Computed values

rev-vdW-DF2//r2SCAN+rVV10 predicts that a neutral N atom on Si's site in clean Si(001)-(2×1) modelled with a four-dimer supercell (cell cross-section 1.18 nm² parallel to the surface) (remark: r2SCAN+rVV10 missed its lab check; includes a rearrangement of the surface; the dopant has lost some of that site's bonds) has an E$_{seg}$, 9th → 2nd layer (negative if favorable) of -1.19 eV.